| Crystal | Symmetry | Case | Theory | Result |
|---|---|---|---|---|
| tetragonal LiTlO₂ | I4₁/amd | - | DFT-r2SCAN | formation energy -1.24 eV/atom |
| cubic La₂MgTe₄ | Fd-3m | - | DFT-r2SCAN | volume 39.1 Å³/atom |
| orthorhombic BaPtCd₂ | Cmcm | (001) surface | DFT-PBE | surface energy 0.56 J/m2 |
| 4H-SiC grown at T = 2000 °C with anion share 1 and doped with Al to 10^20 cm^-3 | - | - | HSE06 defect energies in mass action | log10 of the holes per cm³ 18.92; supersaturation -0.0652 eV |
| monoclinic La₂LuScO₆ | C2/m | - | DFT-r2SCAN | density 7.03 g/cm³; energy above competing phases 30 meV/atom; cohesive energy 7.10 eV/atom |
| KLi3O2 | C2/m | - | DFT-r2SCAN | theoretical band gap 3.61 eV |
| hexagonal NiGa | P6/mmm | - | DFT-r2SCAN | density 7.69 g/cm³; energy above competing phases -2 meV/atom; cohesive energy 4.15 eV/atom; states at Fermi level 0.36 per eV per atom |
| tetragonal Na₇O₂Br₃ | I4/mmm | - | DFT-HSE06 | theoretical band gap 3.42 eV |